Relaxed structures from a DFT study of these cases:
- an O vacancy with 2 N in place of 2 O beside it near the interface of amorphous SiO2 on amorphous InGaZnO4
- an O vacancy near the interface of amorphous SiO2 on amorphous InGaZnO4

They can include metastable forms and reference structures, such as a clean host or a free molecule. Learned potentials proposed many of the starting structures, and made any amorphous part.

A periodic cell (Ga20In20N2O147Si35Zn20), relaxed in r2SCAN:
244
Lattice="11 0 0 0 11 0 0 0 26.3236" pbc="T T T"
Si 9.311 10.097 0.099
O 4.736 10.306 0.114
O 7.618 9.982 0.188
O 9.756 0.571 0.422
O 6.71 1.897 0.402
O 1.553 7.49 0.533
Zn 8.825 2.161 0.612
O 4.64 3.764 0.568
Zn 0.466 5.796 0.559
O 2.161 2.528 0.737
Ga 6.275 0.167 0.765
O 2.079 10.447 0.843
In 5.415 5.802 0.942
O 9.568 6.042 0.997
O 6.667 7.465 1.152
O 10.006 9.063 1.17
In 8.658 7.58 1.923
Ga 0.914 8.761 1.906
Zn 3.008 3.892 1.996
In 1.917 1.041 2.222
O 9.024 3.267 2.169
O 1.067 4.758 2.176
O 6.072 10.799 2.533
O 4.31 5.415 2.688
Zn 4.638 9.402 2.729
Ga 10.674 3.65 2.838
O 2.715 8.488 2.832
O 10.929 7.544 3.109
O 5.985 2.843 3.183
O 0.726 10.267 3.188
O 0.425 2.043 3.289
O 3.533 10.954 3.362
O 3.144 2.536 3.456
Zn 7.855 2.547 3.495
Zn 3.672 7.011 3.732
O 8.13 8.551 3.677
Ga 5.567 4.519 3.803
Zn 0.794 5.957 3.844
O 7.018 5.655 3.913
Zn 7.444 10.316 3.887
In 5.063 1.212 4.094
O 8.537 0.887 4.241
Ga 2.265 9.863 4.155
O 5.125 8.24 4.293
O 10.327 4.62 4.439
In 10.633 0.647 4.643
In 9.912 8.236 4.826
O 2.391 6.195 4.905
Zn 6.817 7.42 4.9
Ga 2.564 2.213 5.192
O 1.715 0.575 5.436
In 8.384 4.972 5.409
O 6.226 10.88 5.352
O 4.788 4.59 5.457
O 7.305 3.178 5.58
O 2.626 9.06 5.724
O 10.137 9.988 5.819
O 8.557 6.985 5.898
O 4.217 1.807 5.995
Zn 5.061 9.314 6.019
O 1.838 3.618 6.135
O 0.147 7.104 6.129
O 10.149 1.969 6.229
Zn 10.9 3.763 6.202
Ga 3.141 4.995 6.253
In 7.969 1.256 6.381
Ga 1.876 7.555 6.452
Ga 5.654 3.556 6.81
O 6.173 7.948 7.031
O 9.506 4.806 7.287
In 2.094 10.567 7.297
O 2.925 6.414 7.404
Ga 9.969 6.683 7.534
O 6.198 1.905 7.648
O 4.231 10.134 7.616
O 6.669 4.9 7.729
Ga 4.652 0.93 7.8
O 3.99 4.028 7.793
Zn 9.98 9.97 7.77
O 7.954 10.678 7.903
Ga 7.449 8.836 8.003
Zn 10.574 1.829 8.208
O 1.539 8.709 8.176
O 9.198 8.221 8.291
O 0.39 0.116 8.394
O 8.673 2.206 8.385
Zn 5.504 6.409 8.428
O 2.921 1.34 8.504
Ga 2.615 3.166 8.616
Ga 8.082 3.991 8.614
O 0.778 3.329 8.824
O 0.301 6.238 8.838
Ga 7.155 1.217 9.362
In 2.182 7.059 9.353
O 5.281 0.526 9.694
Ga 10.894 4.689 9.74
N 4.235 7.25 9.719
O 6.837 8.847 9.757
In 4.75 9.38 9.801
O 6.977 3.09 9.957
O 9.048 4.91 9.956
Zn 1.023 9.685 9.967
O 3.477 3.261 10.382
Zn 5.371 3.836 10.626
O 6.262 5.757 10.622
O 2.906 10.106 10.732
O 10.352 10.276 10.697
In 3.262 1.137 10.822
In 8.449 9.461 10.93
O 7.952 0.627 10.969
O 1.405 8.053 11.149
O 0.861 5.047 11.283
Ga 8.004 5.763 11.282
O 9.995 2.641 11.408
Ga 4.861 6.738 11.445
Ga 10.588 0.892 11.604
Zn 2.707 4.345 11.744
O 8.981 7.272 11.684
O 1.351 1.465 11.812
In 7.966 2.668 11.859
O 4.831 8.546 12.107
O 5.794 2.496 12.203
In 0.189 6.903 12.359
Zn 0.075 3.797 12.71
O 7.657 4.611 12.677
N 4.237 5.456 12.723
In 2.734 8.944 12.736
O 3.674 1.125 12.921
O 7.618 9.404 12.859
O 9.986 0.043 13.223
Si 5.165 1.562 13.429
Zn 7.965 0.203 13.476
O 2.1 6.972 13.535
O 5.981 0.162 13.595
O 2.09 4.222 13.605
O 10.297 5.447 13.58
Zn 8.547 7.863 13.608
Ga 5.789 9.244 13.578
O 10.455 8.416 13.659
In 5.836 4.332 13.802
O 1.396 10.258 13.807
In 1.825 1.521 13.927
Si 2.932 5.615 13.922
O 8.27 2.037 13.959
Si 10.822 9.926 14.08
O 10.919 2.513 14.156
O 6.592 7.762 14.46
O 4.065 9.273 14.516
O 5.153 2.573 14.654
Si 9.499 2.491 14.937
Si 9.784 5.41 15.113
O 8.657 6.606 15.3
O 9.133 3.984 15.456
O 6.343 5.279 15.498
O 3.477 5.653 15.452
Si 7.005 6.697 15.62
O 10.298 10.078 15.615
O 2.237 1.848 15.853
O 0.021 5.677 16.104
Si 4.068 9.659 16.107
O 9.66 1.549 16.238
O 5.36 10.614 16.274
O 7.874 10.716 16.544
Si 9.467 0.002 16.648
O 2.741 10.399 16.636
O 4.376 3.703 17.019
Si 3.609 5.103 16.982
O 4.325 8.387 17.05
Si 2.498 0.946 17.133
O 6.743 7.299 17.097
Si 6.489 0.181 17.264
O 6.311 1.784 17.394
O 2.099 4.959 17.579
Si 0.571 5.489 17.601
Si 4.954 2.519 17.926
Si 5.326 7.436 17.883
O 3.793 1.396 18.016
O 4.487 6.062 17.963
O 9.976 10.725 18.148
O 1.258 1.006 18.168
O 0.526 6.969 18.267
O 10.612 4.498 18.461
O 6.402 10.537 18.75
Si 10.937 0.704 19.016
O 10.061 2.039 19.291
O 5.751 8.049 19.331
O 5.335 3.107 19.395
O 2.562 8.059 19.595
Si 10.35 3.551 19.749
Si 1.102 7.359 19.711
Si 5.83 9.581 19.909
O 4.294 9.916 20.317
O 0.332 0.021 20.417
O 3.121 4.062 20.429
O 0.119 8.394 20.474
O 1.264 6.014 20.581
O 0.665 3.485 20.68
Si 4.699 3.858 20.657
O 9.126 4.105 20.682
O 5.301 5.35 20.876
Si 3.293 8.776 20.858
Si 1.757 4.575 21.097
Si 0.587 9.712 21.309
O 6.673 9.758 21.27
O 4.027 7.619 21.738
O 2.146 9.52 21.719
O 4.943 3.001 22.008
Si 5.017 6.39 22.081
Si 8.816 3.958 22.265
O 6.465 6.974 22.45
O 7.526 3.027 22.514
O 1.915 4.718 22.694
O 10.785 9.847 22.684
O 8.891 8.039 22.846
Si 6.711 10.359 22.792
O 6.042 0.831 22.873
Si 6.092 2.431 22.987
O 10.146 3.411 23.005
O 8.53 5.405 23.001
O 8.293 10.601 23.102
Si 7.852 6.876 23.227
O 4.374 5.545 23.336
Si 9.41 9.484 23.404
Si 2.919 5.056 23.901
O 6.048 9.374 23.867
O 5.77 2.897 24.51
Si 10.561 3.434 24.576
O 2.37 6.345 24.737
O 0.733 2.351 24.83
O 2.965 3.692 24.789
O 7.59 6.919 24.838
O 9.686 9.437 24.988
O 2.83 9.091 25.107
O 2.983 0.921 25.154
O 10.9 4.93 25.16
O 9.129 3.171 25.333
Si 2.241 2.372 25.444
In 8.707 5.266 25.653
Si 2.758 7.575 25.727
In 6.195 8.453 25.657
Si 3.143 10.478 25.933
Si 5.94 3.216 26.087
O 4.312 7.282 26.203
O 6.878 4.549 26.318

A periodic cell (Ga20In20N2O147Si35Zn20), relaxed in r2SCAN:
244
Lattice="11 0 0 0 11 0 0 0 26.3236" pbc="T T T"
Si 9.303 10.096 0.102
O 4.727 10.298 0.097
O 7.612 9.987 0.183
O 9.758 0.565 0.435
O 6.71 1.895 0.39
O 4.637 3.759 0.543
O 1.537 7.485 0.517
Zn 8.816 2.152 0.617
Zn 0.454 5.789 0.58
Ga 6.261 0.169 0.745
O 2.139 2.539 0.719
O 2.058 10.461 0.804
In 5.41 5.796 0.926
O 9.555 6.021 1.014
O 6.681 7.444 1.14
O 9.986 9.045 1.161
In 8.655 7.568 1.949
Ga 0.872 8.753 1.9
Zn 2.972 3.904 1.979
In 1.839 1.044 2.188
O 8.983 3.238 2.187
O 1.02 4.751 2.205
O 6.028 10.822 2.508
O 4.274 5.421 2.654
Zn 4.568 9.432 2.682
O 2.634 8.502 2.817
Ga 10.617 3.657 2.87
O 10.867 7.527 3.096
O 0.674 10.297 3.136
O 5.963 2.876 3.163
O 0.395 2.062 3.326
O 3.463 10.966 3.314
O 3.118 2.543 3.412
Zn 7.814 2.523 3.517
Zn 3.618 7.023 3.677
O 8.105 8.575 3.694
Ga 5.526 4.542 3.793
O 6.981 5.674 3.927
Zn 0.716 5.941 3.886
Zn 7.342 10.317 3.909
In 4.982 1.248 4.02
Ga 2.193 9.894 4.136
O 5.072 8.253 4.206
O 8.493 0.855 4.279
O 10.231 4.608 4.473
In 10.586 0.658 4.665
In 9.886 8.229 4.826
O 2.344 6.238 4.872
Zn 6.753 7.441 4.875
Ga 2.496 2.265 5.14
O 6.073 10.911 5.301
O 1.694 0.615 5.402
O 4.719 4.643 5.43
In 8.296 4.989 5.46
O 7.216 3.178 5.594
O 2.618 9.093 5.696
O 10.511 9.896 5.792
O 4.18 1.901 5.94
O 8.525 7.019 5.923
Zn 4.937 9.328 5.945
O 1.726 3.68 6.005
O 0.128 7.049 6.111
Ga 3.05 5.012 6.217
O 10.058 1.929 6.307
Zn 10.806 3.728 6.263
In 7.877 1.29 6.407
Ga 1.847 7.585 6.406
Ga 5.519 3.558 6.782
O 6.095 7.931 6.901
O 9.415 4.821 7.335
In 1.942 10.585 7.26
O 2.954 6.473 7.35
Ga 9.948 6.682 7.525
O 8.063 10.504 7.487
O 4.17 10.143 7.588
Ga 4.496 0.952 7.678
O 6.07 1.897 7.675
O 3.84 4.019 7.729
O 6.554 4.925 7.679
Zn 9.962 9.911 7.67
Ga 7.428 8.783 7.847
O 1.48 8.715 8.147
Zn 5.35 6.457 8.234
Zn 10.382 1.785 8.317
O 9.16 8.179 8.328
O 2.783 1.312 8.363
O 0.267 0.086 8.468
O 8.47 2.256 8.459
Ga 2.534 3.118 8.635
Ga 7.917 4.066 8.662
O 0.671 3.308 8.761
O 0.305 6.229 8.807
In 2.181 7.083 9.311
Ga 6.793 1.457 9.45
N 4.245 7.308 9.628
O 6.787 9.01 9.582
O 5.093 0.593 9.723
Ga 10.84 4.692 9.673
In 4.679 9.435 9.691
O 9.013 4.805 10.021
Zn 0.972 9.689 9.972
O 6.723 3.273 10.055
O 3.353 3.164 10.347
O 6.418 5.973 10.739
O 2.852 10.125 10.731
O 7.797 0.677 10.827
In 8.388 9.578 10.76
In 3.26 1.139 10.894
O 10.352 10.254 10.868
O 1.419 8.029 11.13
Zn 5.402 4.107 11.329
O 0.749 5.017 11.266
Ga 4.889 6.82 11.344
Ga 8.096 5.781 11.376
O 10.034 2.502 11.454
Zn 2.595 4.414 11.541
In 8.023 2.64 11.691
O 9.124 7.244 11.71
Ga 10.712 0.815 11.79
O 1.407 1.491 11.96
O 4.812 8.579 12.075
O 5.967 2.458 12.4
N 4.178 5.389 12.388
In 0.228 6.9 12.386
Zn 0.005 3.781 12.656
O 7.809 4.495 12.696
In 2.74 8.912 12.733
O 7.641 9.428 12.706
O 3.758 1.166 13.009
O 10.009 0.06 13.412
Zn 8.017 0.165 13.518
Si 5.254 1.501 13.53
O 2.206 4.084 13.519
O 2.183 6.856 13.487
Zn 8.604 7.946 13.52
Ga 5.821 9.214 13.516
O 6.059 0.093 13.646
O 10.349 5.421 13.62
Si 3.077 5.493 13.77
O 10.492 8.397 13.751
O 1.448 10.199 13.803
In 1.999 1.882 13.985
O 8.287 2.051 14.084
O 10.959 2.594 14.202
Si 10.91 9.897 14.177
In 6.806 3.734 14.416
O 6.726 7.788 14.381
O 4.136 9.236 14.519
O 5.33 2.389 14.853
Si 9.59 2.473 15.01
Si 9.825 5.415 15.136
O 3.602 5.534 15.314
O 8.715 6.601 15.344
O 9.07 3.984 15.459
O 6.375 5.34 15.497
Si 7.071 6.753 15.587
O 10.432 10.054 15.731
O 2.235 1.975 15.96
O 0.061 5.587 16.125
Si 4.115 9.682 16.089
O 9.767 1.547 16.306
O 5.433 10.599 16.289
O 7.957 10.732 16.542
O 2.797 10.48 16.555
Si 9.553 10.985 16.709
Si 3.712 5.075 16.873
O 4.497 3.687 17.011
O 6.744 7.417 17.019
O 4.294 8.439 17.09
Si 2.54 0.979 17.159
Si 6.561 0.16 17.276
O 6.391 1.767 17.436
O 2.205 4.95 17.494
Si 0.676 5.452 17.6
O 4.562 6.066 17.85
Si 5.34 7.472 17.843
O 3.851 1.396 18.041
Si 5.022 2.505 17.95
O 1.315 0.955 18.213
O 0.616 6.942 18.244
O 10.004 10.717 18.225
O 10.732 4.465 18.481
O 6.479 10.505 18.753
Si 10.989 0.694 19.07
O 10.117 2.035 19.315
O 5.785 8.026 19.31
O 5.394 3.106 19.412
O 2.623 8.036 19.598
Si 1.159 7.349 19.698
Si 10.415 3.543 19.775
Si 5.881 9.552 19.904
O 4.347 9.9 20.309
O 3.157 4.064 20.403
O 0.178 8.396 20.447
O 0.375 0.029 20.477
O 1.291 5.999 20.567
O 0.715 3.464 20.723
Si 4.73 3.853 20.662
O 9.176 4.113 20.676
O 5.332 5.343 20.887
Si 3.346 8.763 20.86
Si 1.803 4.572 21.098
Si 0.638 9.692 21.326
O 6.719 9.723 21.266
O 4.067 7.61 21.749
O 2.199 9.505 21.72
O 4.949 2.988 22.009
Si 5.055 6.382 22.095
Si 8.838 3.962 22.256
O 6.501 6.976 22.445
O 7.537 3.039 22.482
O 1.969 4.735 22.686
O 10.843 9.795 22.706
O 6.088 0.823 22.839
O 8.925 8.032 22.844
Si 6.76 10.351 22.779
Si 6.115 2.422 22.971
O 10.155 3.406 23.006
O 8.554 5.405 22.992
O 8.346 10.6 23.067
Si 7.883 6.875 23.229
O 4.421 5.543 23.358
Si 9.446 9.474 23.403
Si 2.956 5.059 23.907
O 6.101 9.379 23.867
O 5.79 2.88 24.493
Si 10.566 3.43 24.579
O 2.392 6.343 24.734
O 0.742 2.347 24.808
O 2.981 3.687 24.779
O 7.614 6.918 24.836
O 9.69 9.445 24.99
O 2.996 0.928 25.136
O 2.826 9.089 25.091
O 10.904 4.925 25.167
O 9.136 3.162 25.337
Si 2.246 2.373 25.429
In 8.711 5.259 25.661
Si 2.754 7.578 25.726
In 6.208 8.447 25.657
Si 3.134 10.481 25.914
Si 5.941 3.212 26.071
O 4.309 7.296 26.213
O 6.873 4.548 26.296

A periodic cell (Ga20In20N2O147Si35Zn20), relaxed in r2SCAN:
244
Lattice="11 0 0 0 11 0 0 0 26.3236" pbc="T T T"
Si 9.33 10.053 0.113
O 4.754 10.26 0.116
O 7.637 9.936 0.18
O 6.735 1.857 0.366
O 9.77 0.525 0.451
O 1.554 7.443 0.526
Zn 8.84 2.122 0.62
O 4.664 3.711 0.562
Zn 0.464 5.742 0.6
Ga 6.305 0.133 0.743
O 2.186 2.481 0.749
O 2.094 10.41 0.818
In 5.424 5.76 0.909
O 9.556 5.982 1
O 6.654 7.438 1.167
O 10.016 9.01 1.183
In 8.656 7.535 1.912
Ga 0.928 8.69 1.915
Zn 3.017 3.845 2.001
In 1.927 0.977 2.218
O 9.055 3.152 2.225
O 1.072 4.687 2.206
O 6.118 10.758 2.508
O 4.334 5.353 2.665
Zn 4.675 9.343 2.67
O 2.734 8.424 2.812
Ga 10.703 3.554 2.878
O 10.962 7.454 3.103
O 6.057 2.775 3.156
O 0.783 10.223 3.159
O 3.558 10.899 3.302
O 0.49 1.975 3.359
O 3.202 2.514 3.494
Zn 7.915 2.386 3.556
Ga 5.596 4.447 3.749
Zn 3.692 6.953 3.698
O 8.18 8.492 3.694
O 7.062 5.555 3.906
Zn 0.79 5.867 3.908
Zn 7.43 10.237 3.913
In 5.072 1.167 4.02
Ga 2.31 9.8 4.138
O 5.172 8.161 4.207
O 8.624 0.721 4.317
O 10.366 4.479 4.502
In 10.72 0.539 4.696
Zn 6.838 7.337 4.837
In 9.95 8.123 4.833
O 2.446 6.106 4.899
Ga 2.657 2.203 5.239
O 6.139 10.821 5.286
O 1.862 0.548 5.442
O 4.851 4.518 5.431
In 8.392 4.863 5.415
O 7.369 2.993 5.551
O 2.79 8.978 5.679
O 10.742 9.739 5.774
O 8.559 6.9 5.892
Zn 5.008 9.319 5.929
O 4.367 1.874 6.013
O 0.196 6.868 6.069
O 10.231 1.817 6.33
O 1.956 3.571 6.298
Zn 10.963 3.622 6.28
Ga 3.255 4.977 6.252
Ga 1.895 7.502 6.403
In 8.047 1.141 6.465
Ga 5.713 3.338 6.675
O 6.139 7.929 6.936
O 9.52 4.663 7.255
O 3.132 6.46 7.349
O 8.306 10.286 7.34
In 2.099 10.473 7.274
Ga 10.022 6.513 7.521
O 6.248 1.703 7.728
O 6.723 4.616 7.658
Zn 10.19 9.656 7.673
O 4.237 10.084 7.676
Ga 4.608 0.89 7.832
O 4.101 3.999 7.905
Ga 7.532 8.705 7.9
O 1.437 8.571 7.972
Zn 4.881 7.086 8.097
Zn 10.543 1.634 8.338
O 9.23 7.994 8.327
O 2.87 1.327 8.379
O 8.644 2.058 8.505
O 0.437 10.949 8.457
Ga 2.538 3.139 8.562
Ga 8.181 3.89 8.579
O 0.68 3.217 8.839
O 0.39 6.028 8.752
Zn 5.455 4.493 9.372
In 1.981 7.157 9.429
Ga 6.901 1.439 9.594
O 6.828 9.122 9.583
O 5.129 0.64 9.816
Ga 10.88 4.582 9.833
N 4.017 7.426 9.788
O 9.035 4.963 9.891
In 4.715 9.509 9.942
O 6.873 3.274 9.98
Zn 0.96 9.957 10.151
O 3.298 3.307 10.31
O 6.234 6.048 10.425
O 10.227 10.525 10.733
O 2.833 10.248 10.816
In 3.246 1.296 10.92
In 8.387 9.587 10.896
O 7.808 0.769 11.076
Ga 7.939 5.892 11.143
O 1.23 8.226 11.133
O 0.848 5.166 11.295
O 9.934 2.83 11.44
Ga 4.818 6.815 11.412
O 8.931 7.383 11.612
Ga 10.502 1.083 11.723
Zn 2.785 4.432 11.712
O 1.289 1.563 11.889
In 7.87 2.894 11.905
O 4.797 8.653 12.093
O 5.791 2.505 12.318
In 0.092 6.995 12.356
O 7.544 4.844 12.606
N 4.173 5.595 12.711
Zn 0.132 3.924 12.791
In 2.674 9.05 12.767
O 7.534 9.489 12.793
O 3.64 1.13 13
O 9.901 0.149 13.287
Zn 7.873 0.337 13.355
Si 5.126 1.611 13.526
O 2.024 7.085 13.505
O 2.063 4.327 13.577
O 10.245 5.536 13.599
Zn 8.446 7.933 13.553
O 10.345 8.507 13.645
Ga 5.739 9.326 13.599
O 5.943 0.211 13.745
In 5.716 4.368 13.702
O 1.31 10.324 13.826
O 8.227 2.159 13.942
Si 2.873 5.735 13.904
In 1.786 1.567 13.986
Si 10.734 10 14.104
O 10.879 2.585 14.174
O 6.546 7.839 14.427
O 4.002 9.322 14.53
O 5.022 2.66 14.713
Si 9.449 2.564 14.945
Si 9.718 5.494 15.129
O 8.578 6.672 15.294
O 6.256 5.331 15.396
O 3.394 5.747 15.445
O 9.097 4.057 15.478
Si 6.923 6.738 15.573
O 10.253 10.122 15.65
O 2.143 1.938 15.909
O 10.946 5.776 16.128
Si 3.996 9.704 16.125
O 9.587 1.6 16.233
O 5.305 10.618 16.332
O 2.678 10.478 16.63
O 7.826 10.743 16.58
Si 9.41 0.055 16.664
O 4.326 3.765 17.012
Si 3.542 5.154 16.962
O 6.636 7.332 17.049
O 4.207 8.42 17.06
Si 2.445 1.014 17.164
Si 6.443 0.217 17.288
O 6.266 1.823 17.367
O 2.034 4.977 17.556
Si 0.52 5.535 17.608
Si 4.921 2.577 17.9
Si 5.24 7.478 17.866
O 3.757 1.457 18.022
O 4.405 6.105 17.966
O 1.228 1.052 18.224
O 9.934 10.781 18.162
O 0.52 7.001 18.304
O 10.562 4.542 18.471
O 6.368 10.608 18.791
Si 10.894 0.741 19.046
O 10.015 2.075 19.319
O 5.705 8.095 19.302
O 5.336 3.16 19.364
O 2.564 8.083 19.636
Si 1.106 7.378 19.744
Si 10.323 3.589 19.756
Si 5.813 9.608 19.919
O 0.286 0.04 20.441
O 3.115 4.06 20.424
O 4.29 9.947 20.37
O 0.118 8.407 20.505
Si 4.699 3.881 20.639
O 1.278 6.032 20.614
O 0.653 3.507 20.664
O 9.122 4.15 20.717
O 5.276 5.382 20.867
Si 3.289 8.803 20.901
Si 1.757 4.576 21.097
Si 0.574 9.735 21.329
O 6.682 9.728 21.273
O 2.134 9.554 21.745
O 4.029 7.645 21.78
O 4.969 3.01 21.978
Si 5.008 6.398 22.094
Si 8.827 3.949 22.294
O 7.545 3.006 22.525
O 6.47 6.949 22.468
O 1.918 4.676 22.698
O 10.774 9.857 22.705
O 6.04 0.816 22.84
Si 6.702 10.338 22.793
O 8.898 8.018 22.86
Si 6.097 2.414 22.963
O 10.162 3.394 23.02
O 8.533 5.381 23.07
O 8.278 10.572 23.139
O 4.373 5.529 23.337
Si 7.853 6.864 23.252
Si 9.409 9.465 23.423
Si 2.921 5.027 23.9
O 6.021 9.365 23.87
O 5.762 2.865 24.489
Si 10.584 3.396 24.591
O 2.365 6.318 24.725
O 0.755 2.311 24.84
O 2.974 3.669 24.801
O 7.59 6.918 24.862
O 9.711 9.402 25.001
O 2.846 9.054 25.097
O 3.018 0.893 25.151
O 10.924 4.889 25.181
O 9.153 3.13 25.347
Si 2.266 2.338 25.45
In 8.723 5.235 25.626
Si 2.757 7.539 25.719
In 6.186 8.431 25.657
Si 3.161 10.442 25.92
Si 5.956 3.176 26.063
O 4.312 7.242 26.197
O 6.89 4.516 26.284

A periodic cell (Ga20In20N2O147Si35Zn20), relaxed in r2SCAN:
244
Lattice="11 0 0 0 11 0 0 0 26.3236" pbc="T T T"
Si 9.327 10.102 0.109
O 4.726 10.286 0.145
O 7.634 9.977 0.208
O 6.713 1.885 0.39
O 9.77 0.569 0.468
O 4.642 3.755 0.581
Zn 0.472 5.766 0.596
O 1.557 7.468 0.572
Zn 8.818 2.155 0.652
Ga 6.276 0.16 0.761
O 2.139 2.529 0.769
In 5.414 5.796 0.933
O 2.069 10.448 0.857
O 9.575 6.006 1.028
O 6.71 7.427 1.156
O 10.036 9.046 1.154
In 8.709 7.575 1.942
Ga 0.882 8.765 1.944
Zn 2.972 3.898 2.013
In 1.839 1.04 2.243
O 9.021 3.197 2.244
O 1.026 4.742 2.248
O 6.03 10.809 2.523
O 4.274 5.427 2.674
Zn 4.534 9.438 2.678
O 2.594 8.495 2.9
Ga 10.628 3.647 2.954
O 5.991 2.846 3.156
O 10.846 7.544 3.171
O 0.697 10.329 3.171
O 3.454 10.957 3.362
O 0.461 2.087 3.469
O 3.148 2.564 3.488
Zn 7.862 2.531 3.606
Zn 3.572 7.001 3.716
O 8.15 8.584 3.666
Ga 5.533 4.51 3.76
Zn 0.696 5.946 3.896
Zn 7.358 10.31 3.92
In 5.004 1.228 4.015
O 6.999 5.626 3.955
O 5.049 8.233 4.178
Ga 2.182 9.894 4.235
O 8.548 0.797 4.303
O 10.232 4.632 4.542
In 10.63 0.592 4.722
Zn 6.737 7.461 4.679
O 2.309 6.189 4.944
In 9.851 8.186 4.941
Ga 2.547 2.236 5.21
O 6.047 10.862 5.3
O 4.736 4.577 5.412
O 1.784 0.578 5.488
O 7.297 3.08 5.538
In 8.158 5.075 5.651
O 2.711 9.033 5.766
O 10.808 9.769 5.787
O 4.266 1.902 5.988
O 8.296 7.212 5.999
Zn 4.921 9.326 5.963
Zn 10.808 3.712 6.247
Ga 3.13 5.004 6.233
O 10.102 1.885 6.336
O 1.829 3.595 6.283
O 0.092 7.011 6.296
In 7.924 1.194 6.432
Ga 1.842 7.562 6.524
Ga 5.626 3.437 6.674
O 5.931 7.909 6.978
O 8.28 10.205 7.021
O 9.458 4.824 7.322
In 2.08 10.491 7.344
O 3.08 6.465 7.374
O 6.714 4.818 7.475
Ga 7.517 8.616 7.634
Zn 10.087 9.787 7.645
O 6.19 1.823 7.687
O 4.251 10.142 7.727
Ga 4.581 0.963 7.754
O 4.001 3.944 7.816
Ga 10.13 6.545 7.837
Zn 5.022 6.761 8.161
Zn 10.428 1.673 8.306
O 1.6 8.555 8.253
O 2.846 1.318 8.396
O 0.37 10.991 8.421
O 8.527 2.195 8.512
Ga 2.434 3.116 8.483
O 9.196 8.063 8.486
Ga 8.027 4.053 8.602
O 0.619 3.175 8.819
O 0.417 5.933 8.985
O 6.884 9.33 9.315
In 2.197 6.865 9.5
Ga 6.882 1.617 9.608
Zn 4.918 4.363 9.626
O 5.17 0.785 9.816
O 6.664 3.506 9.908
N 4.213 6.293 9.865
In 4.92 9.672 9.889
Ga 10.854 4.366 10.038
O 9.029 4.923 9.958
Zn 0.983 9.685 10.017
O 3.255 3.285 10.272
In 8.514 9.024 10.617
O 2.955 10.15 10.637
O 10.226 10.293 10.633
In 3.193 1.234 10.822
O 6.749 6.892 10.767
O 7.947 1.002 11.025
O 1.484 8.081 11.146
O 10.092 2.825 11.327
Ga 8.139 5.907 11.297
O 0.964 5.045 11.376
Ga 10.501 0.945 11.534
Ga 5.088 6.728 11.51
O 9.322 7.284 11.643
Zn 2.939 4.444 11.748
O 1.3 1.372 11.801
In 7.991 2.947 11.884
O 4.81 8.616 11.926
O 5.868 2.548 12.299
In 0.312 6.913 12.431
O 7.608 9.379 12.497
O 7.622 4.813 12.658
In 2.778 9.003 12.709
N 4.353 5.537 12.808
O 3.705 1.127 12.899
Zn 0.311 3.886 12.893
Zn 7.959 0.272 12.975
O 9.989 0.071 13.164
Si 5.213 1.554 13.431
Ga 5.862 9.267 13.43
O 6.042 0.139 13.509
Zn 8.604 8.001 13.519
O 2.221 4.29 13.629
O 10.35 5.475 13.617
O 2.184 7.043 13.554
O 10.49 8.451 13.685
O 8.319 2.064 13.849
In 5.822 4.259 13.811
O 1.412 10.27 13.789
In 1.844 1.456 13.916
Si 3.032 5.695 13.96
O 10.952 2.499 14.148
Si 10.822 9.979 14.052
O 6.745 7.883 14.378
O 4.152 9.273 14.432
O 5.152 2.491 14.718
Si 9.497 2.493 14.885
Si 9.792 5.426 15.132
O 8.697 6.637 15.307
O 9.127 3.991 15.403
O 6.338 5.376 15.404
O 3.488 5.75 15.511
Si 7.051 6.764 15.55
O 10.323 10.149 15.585
O 2.219 1.895 15.829
Si 4.125 9.681 16.03
O 0.031 5.645 16.135
O 9.619 1.582 16.212
O 5.406 10.635 16.236
O 2.789 10.442 16.514
Si 9.473 0.034 16.635
O 7.897 10.701 16.606
O 4.416 3.757 17.014
Si 3.633 5.15 17.013
O 6.744 7.368 17.02
O 4.327 8.416 16.997
Si 2.531 0.966 17.078
Si 6.505 0.207 17.26
O 6.345 1.816 17.378
O 2.128 4.978 17.619
Si 0.59 5.479 17.628
Si 5.345 7.486 17.838
Si 4.984 2.547 17.897
O 3.828 1.418 17.955
O 4.52 6.109 17.984
O 1.317 0.987 18.146
O 10.029 10.737 18.118
O 0.519 6.961 18.288
O 10.643 4.484 18.494
O 6.357 10.603 18.762
Si 10.996 0.692 18.995
O 10.119 2.021 19.295
O 5.775 8.095 19.286
O 5.335 3.112 19.386
O 2.557 8.045 19.611
Si 1.093 7.352 19.731
Si 10.383 3.529 19.772
Si 5.819 9.61 19.902
O 4.28 9.908 20.329
O 0.397 0.005 20.394
O 3.139 4.098 20.442
O 0.113 8.389 20.492
O 1.249 6.012 20.612
O 0.69 3.473 20.716
Si 4.714 3.859 20.656
O 9.144 4.065 20.698
O 5.343 5.338 20.899
Si 3.296 8.756 20.872
Si 1.769 4.58 21.12
Si 0.602 9.707 21.314
O 6.657 9.764 21.273
O 4.046 7.599 21.739
O 2.15 9.482 21.751
O 4.946 2.987 22.001
Si 5.039 6.377 22.097
Si 8.825 3.944 22.279
O 7.526 3.026 22.536
O 6.48 6.976 22.476
O 1.93 4.717 22.718
O 10.782 9.879 22.675
Si 6.705 10.356 22.798
O 6.036 0.826 22.892
O 8.91 8.044 22.856
Si 6.087 2.426 22.992
O 10.145 3.394 23.036
O 8.551 5.403 22.996
O 8.288 10.603 23.098
Si 7.878 6.872 23.233
O 4.389 5.537 23.356
Si 9.416 9.499 23.401
Si 2.933 5.052 23.923
O 6.057 9.373 23.889
O 5.752 2.898 24.512
Si 10.564 3.421 24.605
O 2.963 3.69 24.82
O 2.387 6.338 24.765
O 7.623 6.914 24.847
O 0.736 2.336 24.854
O 9.697 9.469 24.986
O 2.817 9.084 25.132
O 2.994 0.924 25.186
O 10.911 4.917 25.186
O 9.137 3.161 25.373
Si 2.241 2.369 25.471
In 8.714 5.259 25.672
In 6.227 8.437 25.672
Si 2.755 7.57 25.758
Si 3.135 10.473 25.955
Si 5.937 3.208 26.089
O 4.316 7.297 26.239
O 6.877 4.541 26.316
